Calculated properties

Crystal & Space group & Case & Theory & Remark & Result \\
\hline
tetragonal NbAl₃ & I4/mmm & vacancy-assisted Ga migration, Al sublattice, paired with V_Al, rich limits at the elemental references or the onset of spontaneous vacancy formation, other compounds not considered & RPBE on r2SCAN geometries & the same calculation in r2SCAN missed its lab check; diffusion in real samples may be far faster & diffusion activation energy at the equilibrium vacancy concentration under Nb-rich conditions 2.45 eV; diffusion activation energy at the equilibrium vacancy concentration under Al-rich conditions 3.01 eV \\
tetragonal Nb₄N₃ & I4/mmm & vacancy-assisted Ag migration, Nb sublattice, paired with V_Nb, rich limits at the elemental references or the onset of spontaneous vacancy formation, other compounds not considered & PBEsol on r2SCAN geometries & the same calculation in r2SCAN missed its lab check; diffusion in real samples may be far faster & diffusion activation energy at the equilibrium vacancy concentration under Nb-rich conditions 5.38 eV; diffusion activation energy at the equilibrium vacancy concentration under N-rich conditions 3.35 eV \\
hexagonal Ti₂AlC & P6₃/mmc & vacancy-assisted In migration, Al-site substitutional–vacancy pair, vacancy also on the Al site & DFT-r2SCAN & this method missed its lab check; diffusion in real samples may be far faster & diffusion activation energy at the equilibrium vacancy concentration, bulk Al reference 3.81 eV \\
cubic ZrN & Fm-3m & vacancy-assisted Ir migration, N sublattice, paired with V_N, rich limits at the elemental references or the onset of spontaneous vacancy formation, other compounds not considered & RPBE on r2SCAN geometries & the same calculation in r2SCAN missed its lab check; diffusion in real samples may be far faster & diffusion activation energy at the equilibrium vacancy concentration under Zr-rich conditions 3.07 eV; diffusion activation energy at the equilibrium vacancy concentration under N-rich conditions 5.05 eV \\
cubic W & Pm-3n & vacancy-assisted Os migration, W-site substitutional–vacancy pair, vacancy also on the W site & RPBE on r2SCAN geometries & the same calculation in r2SCAN missed its lab check on differences between solutes & intrinsic diffusion activation energy (equilibrium vacancies) 6.63 eV; Ea for diffusion at constant cv 3.16 eV \\
tetragonal Ru₂Al₃ & I4/mmm & vacancy-assisted Ca migration, Al sublattice, paired with V_Al, rich limits at the elemental references or the onset of spontaneous vacancy formation, other compounds not considered & RPBE on r2SCAN geometries & the same calculation in r2SCAN missed its lab check; an upper bound; diffusion in real samples may be far faster & diffusion activation energy at the equilibrium vacancy concentration under Ru-rich conditions 2.74 eV; diffusion activation energy at the equilibrium vacancy concentration under Al-rich conditions 3.87 eV \\
hexagonal HfB₂ & P6/mmm & vacancy-assisted Li migration, Hf sublattice, paired with V_Hf, rich limits at the elemental references or the onset of spontaneous vacancy formation, other compounds not considered & PBEsol on r2SCAN geometries & the same calculation in r2SCAN missed its lab check; may not be converged with the cell's size; diffusion in real samples may be far faster & diffusion activation energy at the equilibrium vacancy concentration under Hf-rich conditions 10.69 eV; diffusion activation energy at the equilibrium vacancy concentration under B-rich conditions 7.45 eV \\
NiSi & Pnma & K migration by the vacancy mechanism, on Si's site, paired with a vacancy of Si, axes b < a < c, rich limits set by the pure elements or spontaneous vacancies, ignoring other compounds & RPBE on r2SCAN geometries & the same calculation in r2SCAN missed its lab check; an upper bound; diffusion in real samples may be far faster & diffusion activation energy at the equilibrium vacancy concentration under Ni-rich conditions 0.73 eV; diffusion activation energy at the equilibrium vacancy concentration under Si-rich conditions 1.66 eV \\